titanium oxide (TiO₃) (R3̄m) by MS-PBEl (remark: doubtful: the run may have ended in a false, metastable or unconverged electronic or spin state) → net magnetization 0.00 Bohr magnetons per atom
Ti-Nb-Ag-Al compound TiNbAgAl₅ (P4/mmm), keeping the TiNbCuAl₅ lattice by HSE06 hybrid DFT → computed band gap E_g 0.00 eV